Simulation summary

At the r²SCAN with semicore states level, an O atom (bonded to 2 In, 1 Ga and 1 Zn at 1.98 to 2.29 Å) in low-density a-InGaZnO4 model with ρ = 5.53 g·cm⁻³ (undefected host, quenched structure no. 1) (remark: such values missed their lab check; a learned potential made the glass) shows an electric quadrupole coupling constant C_Q of the O-17 nucleus of -2.48 MHz.

According to r²SCAN with semicore states, an O atom (bonded to 1 In, 1 Ga and 1 Zn at 1.83 to 2.10 Å) in amorphous In-Ga-Zn-O (In:Ga:Zn = 4:2:3) (undefected host, quenched structure no. 4) (remark: such values missed their lab check; a learned potential made the glass) has an electric quadrupole coupling constant C_Q of the O-17 nucleus of 4.73 MHz.

According to r²SCAN with semicore states, an O atom (bonded to 2 In and 2 Zn at 1.94 to 2.33 Å) in amorphous In-Zn oxide (In:Zn = 2:1) (defect-free, quenched sample 1) (remark: such values missed their lab check; a learned potential made the glass) has an electric quadrupole coupling constant C_Q of the O-17 nucleus of 2.51 MHz.

According to r²SCAN with semicore states, an O atom (bonded to 2 In, 1 Ga and 1 Zn at 1.92 to 2.31 Å) in amorphous In-Ga-Zn-O (In:Ga:Zn = 3:1:2) (undefected host, quenched structure no. 4) (remark: such values missed their lab check; a learned potential made the glass; the sign means little, as η is near 1) has an electric quadrupole coupling constant C_Q of the O-17 nucleus of 2.61 MHz.

At the HSE06 on r²SCAN geometries level, an O atom (bonded to 2 In and 1 Ga; 3.70 Å from the defect) at interstitial H (charge +1; as a hydroxyl; nearest metals In at 2.6 Å, In at 2.7 Å, In at 2.8 Å, Ga at 2.9 Å and In at 3.5 Å) in amorphous oxide of In and Ga in the atomic ratio 3:1 (remark: such values missed their lab check; a learned potential made the glass) shows an electric quadrupole coupling constant C_Q of the O-17 nucleus of 6.46 MHz.

According to LAK on r²SCAN geometries, an O atom (bonded to 2 In and 1 Ga at 1.85 to 2.22 Å) in amorphous In-Ga oxide (In:Ga = 1:1) (defect-free, quenched sample 2) (remark: such values missed their lab check; a learned potential made the glass; the sign means little, as η is near 1) has an electric quadrupole coupling constant C_Q of the O-17 nucleus of 2.65 MHz.

At the r²SCAN level, an O atom (bonded to 1 In and 3 Zn; 2.78 Å from the defect) at interstitial H (charge -1; as a hydroxyl; nearest metals In at 2.6 Å, In at 2.6 Å, Zn at 2.7 Å, Zn at 2.8 Å and Zn at 3.0 Å) in amorphous In-Ga-Zn-O (In:Ga:Zn = 2:1:2) (remark: such values missed their lab check; a learned potential made the glass; it may ionize in a larger cell; metals trap two of the electrons, and in HSE06 such forms are almost never as stable as charge +1; includes a lasting rearrangement of the glass) shows an electric quadrupole coupling constant C_Q of the O-17 nucleus of 1.64 MHz and an EFG asymmetry parameter η of 0.59.

At the HSE06 on r²SCAN geometries level, an O atom (bonded to 2 In and 2 Zn; 3.34 Å from the defect) at an O vacancy holding one H (charge +1; as H on metal; the missing O was bonded to 3 In and 1 Zn; nearest metals Zn at 1.9 Å, In at 2.1 Å, In at 2.5 Å, In at 2.6 Å and Zn at 3.5 Å) in amorphous In-Ga-Zn oxide (In:Ga:Zn = 2:1:1) (remark: such values missed their lab check; a learned potential made the glass) shows an electric quadrupole coupling constant C_Q of the O-17 nucleus of -2.54 MHz.

At the r²SCAN level, an O atom (bonded to 4 Zn; 3.32 Å from the defect) at an O vacancy (charge 0; the missing O was bonded to 1 Ga and 3 Zn; nearest metals Ga at 1.4 Å, Zn at 1.7 Å, Zn at 2.0 Å, Zn at 2.2 Å and In at 2.9 Å) in amorphous In-Ga-Zn-O (In:Ga:Zn = 1:1:2) (remark: such values missed their lab check; a learned potential made the glass) shows an electric quadrupole coupling constant C_Q of the O-17 nucleus of -2.03 MHz and an EFG asymmetry parameter η of 0.73.

At the LAK on r²SCAN geometries level, an O atom (bonded to 1 In and 3 Zn; 3.33 Å from the defect) at an O vacancy holding one H (charge +1; as H on metal; the missing O was bonded to 4 Zn; nearest metals Zn at 1.9 Å, Zn at 2.1 Å, Zn at 2.4 Å, Zn at 2.8 Å and Zn at 2.9 Å) in amorphous In-Ga-Zn-O (In:Ga:Zn = 1:1:4) (remark: such values missed their lab check; a learned potential made the glass) shows an electric quadrupole coupling constant C_Q of the O-17 nucleus of -3.03 MHz.

At the r²SCAN with semicore states level, an O atom (bonded to 3 In at 2.07 to 2.13 Å) in amorphous In-Ga-Zn oxide (In:Ga:Zn = 4:1:1) (defect-free, quenched sample 2) (remark: such values missed their lab check; a learned potential made the glass) shows an electric quadrupole coupling constant C_Q of the O-17 nucleus of 3.96 MHz.

According to LAK on r²SCAN geometries, an O atom (bonded to 3 Ga; 2.81 Å from the defect) at interstitial H (charge -1; as H on metal; nearest metals Ga at 1.7 Å, Ga at 2.0 Å, Ga at 2.5 Å, Zn at 2.9 Å and Ga at 3.1 Å) in amorphous oxide of Ga and Zn in the atomic ratio 5:1 (remark: such values missed their lab check; a learned potential made the glass; usually not the lowest form at this charge) has an electric quadrupole coupling constant C_Q of the O-17 nucleus of 4.42 MHz.

According to r²SCAN, an O atom (bonded to 1 In, 1 Ga and 1 Zn; to 1 In, 1 Ga and 2 Zn without the defect; 3.19 Å from the defect) at an O vacancy holding one H (charge +1; as H on metal; the missing O was bonded to 2 In and 2 Zn; nearest metals Zn at 1.7 Å, In at 2.5 Å, In at 2.7 Å, Zn at 2.8 Å and Ga at 3.1 Å) in amorphous In-Ga-Zn oxide (In:Ga:Zn = 5:1:3) (remark: such values missed their lab check; a learned potential made the glass; includes a lasting rearrangement of the glass) has an electric quadrupole coupling constant C_Q of the O-17 nucleus of 6.20 MHz and an EFG asymmetry parameter η of 0.31.

At the r²SCAN level, an O atom (bonded to 1 In and 2 Ga; 3.51 Å from the defect) at an O vacancy holding one H (charge +1; as H on metal; the missing O was bonded to 1 In, 1 Ga and 1 Zn; nearest metals Ga at 1.7 Å, Zn at 1.9 Å, In at 2.9 Å, Zn at 3.5 Å and Ga at 3.5 Å) in amorphous In-Ga-Zn-O (In:Ga:Zn = 1:2:1) (remark: such values missed their lab check; a learned potential made the glass; includes a lasting rearrangement of the glass) shows an electric quadrupole coupling constant C_Q of the O-17 nucleus of 5.73 MHz and an EFG asymmetry parameter η of 0.61.

According to HSE06 on r²SCAN geometries, an O atom (bonded to 1 Ga and 2 Zn; 2.94 Å from the defect) at an O vacancy (charge 0; the missing O was bonded to 1 Ga and 2 Zn; nearest metals Zn at 1.4 Å, Ga at 1.5 Å, Zn at 2.2 Å, Ga at 3.2 Å and Ga at 3.5 Å) in amorphous oxide of Ga and Zn in the atomic ratio 1:2 (remark: such values missed their lab check; a learned potential made the glass; the sign means little, as η is near 1) has an electric quadrupole coupling constant C_Q of the O-17 nucleus of -4.14 MHz.

According to r²SCAN, an O atom (bonded to 2 In and 1 Zn; 3.47 Å from the defect) at interstitial H (charge -1; as a hydroxyl; nearest metals Zn at 2.4 Å, Zn at 2.5 Å, In at 2.6 Å, In at 2.6 Å and In at 2.8 Å) in amorphous oxide of In and Zn in the atomic ratio 1:2 (remark: such values missed their lab check; a learned potential made the glass; it may ionize in a larger cell; metals trap two of the electrons, and in HSE06 such forms are almost never as stable as charge +1; includes a lasting rearrangement of the glass) has an electric quadrupole coupling constant C_Q of the O-17 nucleus of 4.45 MHz and an EFG asymmetry parameter η of 0.28.